Computed values

aqueous cleavage of the Si-O bond of SiF-O at a bridgehead of the cage Si(OSiH2O)3SiH (a cluster model of SiO2) by HF, 1 M etchant, 3 more waters treated explicitly, associative channel by ωB97M-V/C-PCM//B3LYP-D4 (remark: this method missed its lab check) -> Gibbs energy barrier at 25 °C (largest rise from the reactants or any minimum reached first) 63.7 kJ/mol, log10 of the Eyring rate per bond in s⁻¹ (25 °C, 1 mol/L of etchant) 1.6
hydrolytic splitting of the Ge–Ge bond of the Ge model cluster GeH2(OH)-GeH3 in water with the help of NH3, 1 M etchant, 3 more waters treated explicitly, associative channel by r2SCAN-D4/SMD//B3LYP-D4 (remark: this method missed its lab check; ωB97M-V's barriers for Ge and SiGe are far above those from measured etch rates) -> Gibbs energy barrier at 25 °C (largest rise from the reactants or any minimum reached first) 98.5 kJ/mol, log10 of the Eyring rate per bond in s⁻¹ (25 °C, 1 mol/L of etchant) -4.5
Si–N bond cleavage in SiF3-NHSi(CH3)3 (a cluster model of SiCN) by HF in aqueous solution, 1 M etchant, 3 more waters treated explicitly, associative channel by ωB97M-V/C-PCM//B3LYP-D4 (remark: this method missed its lab check; ωB97M-V's Si-N barriers are far below those from measured etch rates) -> Gibbs energy barrier at 25 °C (largest rise from the reactants or any minimum reached first) 76.2 kJ/mol, log10 of the Eyring rate per bond in s⁻¹ (25 °C, 1 mol/L of etchant) -0.6
Si-Cl bond cleavage in Si(SiH3)3-Cl (cluster model of halogen-etched Si) by aqueous OH⁻, extra explicit waters: 4, etchant: 1 M, mechanism: direct (no adduct), path: alternative to the lowest found by LC-ωPBE-D3(BJ)/SMD//B3LYP-D4 (remark: this method missed its lab check; rough, as a constrained structure stands in for a saddle) -> Gibbs energy barrier at 25 °C (largest rise from the reactants or any minimum reached first) 35.5 kJ/mol
Sc–N bond cleavage in Sc(OH)2(H2O)-NHSc(OH)2(H2O) (a cluster model of ScN) by H3PO4 in aqueous solution, 3 added explicit waters, c(etchant) = 1 mol/L, via initial addition of the new group to the metal by ωB97M-V/C-PCM//B3LYP-D4 (remark: this method missed its lab check; the metal has fewer neighbors than in many solids, so may react far more easily than its film; the metal may hold too few waters; ωB97M-V's barriers on metals are below measured ones; forms with a further bridge, which can be much lower, were left out) -> Gibbs energy barrier at 25 °C (largest rise from the reactants or any minimum reached first, even off the path) 65.1 kJ/mol, log10 of the Eyring rate per bond in s⁻¹ (25 °C, 1 mol/L of etchant) 1.4
attack of H2PO4⁻(aq) that breaks the Al–O bond of Al(OH)2(H2O)-OSi(OH)3 (a cluster representing aluminum silicate), extra explicit H2O: 3, etchant: 1 mol/L, path: alternative to lowest found, mechanism: metal binds incoming group first by r2SCAN-D4/SMD//B3LYP-D4 (remark: this method missed its lab check; the metal has fewer neighbors than in many solids, so may react far more easily than its film; the metal may hold too few waters; ωB97M-V's barriers on metals are below measured ones; forms with a further bridge, which can be much lower, were left out) -> Gibbs energy barrier at 25 °C (largest rise from the reactants or any minimum reached first) 44.0 kJ/mol
reaction of the SiGe model cluster Ge(OH)3-SiH3 with OH⁻ and N(CH3)4⁺ in water that breaks the Ge–Si bond, associative reaction path, 1 M etchant as a preformed complex, 3 added explicit waters by ωB97M-V/SMD//B3LYP-D4 (remark: this method missed its lab check; ωB97M-V's barriers for Ge and SiGe are far above those from measured etch rates) -> Gibbs energy barrier at 25 °C (largest rise from the reactants or any minimum reached first) 80.9 kJ/mol, log10 of the Eyring rate per bond in s⁻¹ (25 °C, 1 mol/L of preassociated etchant) -1.4
Y–O bond cleavage in YF2(H2O)-OY(OH)2(H2O) (a cluster model of Y2O3) by HF in aqueous solution, 3 added explicit waters, c(etchant) = 1 mol/L, via initial addition of the new group to the metal by r2SCAN-D4/SMD//B3LYP-D4 (remark: this method missed its lab check; the metal has fewer neighbors than in many solids, so may react far more easily than its film; the metal may hold too few waters; ωB97M-V's barriers on metals are below measured ones; forms with a further bridge, which can be much lower, were left out) -> Gibbs energy barrier at 25 °C (largest rise from the reactants or any minimum reached first) 31.1 kJ/mol, log10 of the Eyring rate per bond in s⁻¹ (25 °C, 1 mol/L of etchant) 7.4
aqueous cleavage of the Si-H bond of Si(OH)-H on an edge of a ten-atom cage cut from silicon and capped with H, as on a (100) face (a cluster model of silicon) by water (helped by NH3), 1 M etchant, 3 more waters treated explicitly, associative channel by LC-ωPBE-D3(BJ)/SMD//B3LYP-D4 (remark: this method missed its lab check; rough, as its top isn't a saddle) -> Gibbs energy barrier at 25 °C (largest rise from the reactants or any minimum reached first) 75.8 kJ/mol, log10 of the Eyring rate per bond in s⁻¹ (25 °C, 1 mol/L of etchant) -0.5
the aqueous oxidation of the Si-Si bond of Si(OH)3-SiH(SiH3)2 (a cluster model of silicon) by H2O2, 3 further explicit waters, etchant at 1 mol/L, multistep oxidation by LC-ωPBE-D3(BJ)/SMD//B3LYP-D4 (remark: this method missed its lab check) -> Gibbs energy barrier at 25 °C (largest rise from the reactants or any minimum reached first) 125.3 kJ/mol, log10 of the Eyring rate per bond in s⁻¹ (25 °C, 1 mol/L of etchant) -9.2
aqueous-phase scission of the indium–phosphorus bond in In(OH)2(H2O)-PH2 (a molecular model for InP) by the OH⁻ ion, hydrolysis reaction, 4 additional explicit waters, etchant concentration 1 mol/L by r2SCAN-D4/SMD//B3LYP-D4 (remark: this method missed its lab check; the metal has fewer neighbors than in many solids, so may react far more easily than its film; the metal may hold too few waters; ωB97M-V's barriers on metals are below measured ones) -> Gibbs energy barrier at 25 °C (largest rise from the reactants or any minimum reached first) 97.8 kJ/mol, log10 of the Eyring rate per bond in s⁻¹ (25 °C, 1 mol/L of etchant) -4.3
aqueous cleavage of the Si-O bond of Si(OH)3-OAs(OH)2 (a cluster model of arsenic-doped oxide) by HF with HCl, associative reaction path, 1 M etchant as a preformed complex, 3 added explicit waters by ωB97M-V/SMD//B3LYP-D4 (remark: this method missed its lab check) -> Gibbs energy barrier at 25 °C (largest rise from the reactants or any minimum reached first) 42.8 kJ/mol, log10 of the Eyring rate per bond in s⁻¹ (25 °C, 1 mol/L of preassociated etchant) 5.3
reaction Si(OH)F2-OH + F⁻ (Si–O cleavage, aq), 1 M etchant, 3 more waters treated explicitly, associative channel by r2SCAN-D4/SMD//B3LYP-D4 (remark: this method missed its lab check) -> Gibbs energy barrier at 25 °C (largest rise from the reactants or any minimum reached first) 66.5 kJ/mol, log10 of the Eyring rate per bond in s⁻¹ (25 °C, 1 mol/L of etchant) 1.1
cleavage of the Ge–Ge bond in the Ge cluster model Ge(GeH3)2(OH)-GeH3 by aqueous NH2O⁻, 1 M etchant, 3 more waters treated explicitly, associative channel by ωB97M-V/SMD//B3LYP-D4 (remark: this method missed its lab check; ωB97M-V's barriers for Ge and SiGe are far above those from measured etch rates) -> Gibbs energy barrier at 25 °C (largest rise from the reactants or any minimum reached first) 78.9 kJ/mol, log10 of the Eyring rate per bond in s⁻¹ (25 °C, 1 mol/L of etchant) -1.0, log10 of the second-order Eyring rate constant per bond in L mol⁻¹ s⁻¹ (25 °C, dilute limit) -1.0
Si–N bond cleavage by H3PO4 together with H3O⁺ in the silicon nitride cluster model Si(NH2)F2-N(SiH3)2 in aqueous solution, associative reaction path, 1 M etchant as a preformed complex, 3 added explicit waters by r2SCAN-D4/SMD//B3LYP-D4 (remark: this method missed its lab check; probably overstates the barrier, as another protonated group would leave first; ωB97M-V's Si-N barriers are far below those from measured etch rates) -> Gibbs energy barrier at 25 °C (largest rise from the reactants or any minimum reached first) 31.0 kJ/mol, log10 of the Eyring rate per bond in s⁻¹ (25 °C, 1 mol/L of preassociated etchant) 7.4
the aqueous cleavage of the Ge-O bond of Ge(OGeH3)2(OH)-OGeH3 (a cluster model of GeO2) by HF with H3O⁺, 3 further explicit waters, etchant at 1 mol/L, its parts already together, associative path by ωB97M-V/C-PCM//B3LYP-D4 (remark: this method missed its lab check) -> Gibbs energy barrier at 25 °C (largest rise from the reactants or any minimum reached first) 34.9 kJ/mol, log10 of the Eyring rate per bond in s⁻¹ (25 °C, 1 mol/L of preassociated etchant) 6.7
Si–Si bond rupture in aqueous medium with NH2O⁻ as the etching species (silicon represented by the cluster SiH(SiH3)F–SiH3), 3 additional explicit waters, etchant concentration 1 mol/L, associative mechanism, alternative to the lowest-energy path located by LC-ωPBE-D3(BJ)/SMD//B3LYP-D4 (remark: this method missed its lab check; rough, as a constrained structure stands in for a saddle) -> Gibbs energy barrier at 25 °C (largest rise from the reactants or any minimum reached first) 75.4 kJ/mol
hydrolysis of the Si-Si bond in SiF3-SiH2OH (a cluster model of silicon) in aqueous solution, associative reaction in pure water with 3 more waters included explicitly, alternative to the lowest route found by r2SCAN-D4/SMD//B3LYP-D4 (remark: this method missed its lab check) -> Gibbs energy barrier at 25 °C (largest rise from the reactants or any minimum reached first) 82.6 kJ/mol
Al–N bond cleavage in Al(OH)F(H2O)-NHAl(OH)2(H2O) (a cluster model of AlN) by HF together with H3O⁺ in aqueous solution, 3 additional explicit water molecules, 1 M preassociated etchant, incoming ligand binds to the metal first by ωB97M-V/C-PCM//B3LYP-D4 (remark: this method missed its lab check; the metal has fewer neighbors than in many solids, so may react far more easily than its film; the metal may hold too few waters; ωB97M-V's barriers on metals are below measured ones; forms with a further bridge, which can be much lower, were left out) -> Gibbs energy barrier at 25 °C (largest rise from the reactants or any minimum reached first) 54.7 kJ/mol, log10 of the Eyring rate per bond in s⁻¹ (25 °C, 1 mol/L of preassociated etchant) 3.2
germanium Ge-Ge bond oxidation (aqueous, oxidizer H2O2, cluster model Ge(GeH3)(OH)F-GeH3), stepwise oxidation mechanism, 3 additional explicit waters, etchant concentration 1 mol/L by PBE0-D3(BJ)/SMD//B3LYP-D4 (remark: this method missed its lab check; ωB97M-V's barriers for Ge and SiGe are far above those from measured etch rates) -> Gibbs energy barrier at 25 °C (largest rise from the reactants or any minimum reached first) 104.6 kJ/mol, log10 of the Eyring rate per bond in s⁻¹ (25 °C, 1 mol/L of etchant) -5.5
the aqueous cleavage of the B-O bond of BF2-OSi(OH)3 (a cluster model of borosilicate glass) by F⁻ with NH4⁺, 3 further explicit waters, etchant at 1 mol/L, its parts already together, associative path by PBE0-D3(BJ)/SMD//B3LYP-D4 (remark: this method missed its lab check) -> Gibbs energy barrier at 25 °C (largest rise from the reactants or any minimum reached first, even off the path) 103.5 kJ/mol, log10 of the Eyring rate per bond in s⁻¹ (25 °C, 1 mol/L of preassociated etchant) -5.3
reaction of aqueous HF with SiH(SiH3)2-H (a cluster model of silicon) that breaks the Si-H bond, without additional explicit water molecules, etchant 1 mol L⁻¹, direct path (no adduct) by ωB97M-V/SMD//B3LYP-D4 (remark: this method missed its lab check) -> Gibbs energy barrier at 25 °C (largest rise from the reactants or any minimum reached first) 169.2 kJ/mol, log10 of the Eyring rate per bond in s⁻¹ (25 °C, 1 mol/L of etchant) -16.9, log10 of the second-order Eyring rate constant per bond in L mol⁻¹ s⁻¹ (25 °C, dilute limit) -16.9
Si-N bond breaking by H2O in the water-solvated Si(OH)3-N(CH3)SiH3 cluster model of SiCN, 3 additional explicit water molecules, pure water, associative mechanism by LC-ωPBE-D3(BJ)/SMD//B3LYP-D4 (remark: this method missed its lab check; ωB97M-V's Si-N barriers are far below those from measured etch rates) -> Gibbs energy barrier at 25 °C (largest rise from the reactants or any minimum reached first) 81.3 kJ/mol, log10 of the Eyring rate per bond in s⁻¹ (25 °C, in pure water) -1.5
the aqueous cleavage of the Si-N bond of Si(OSiH3)(NH2)2-NHSiH3 (a cluster model of silicon oxynitride) by two HF, 3 further explicit waters, etchant at 1 mol/L, its parts already together, associative path by ωB97M-V/C-PCM//B3LYP-D4 (remark: this method missed its lab check; probably overstates the barrier, as another protonated group would leave first; another path, with a much lower barrier, may be taken instead; ωB97M-V's Si-N barriers are far below those from measured etch rates) -> Gibbs energy barrier at 25 °C (largest rise from the reactants or any minimum reached first) 26.7 kJ/mol, log10 of the Eyring rate per bond in s⁻¹ (25 °C, 1 mol/L of preassociated etchant) 8.1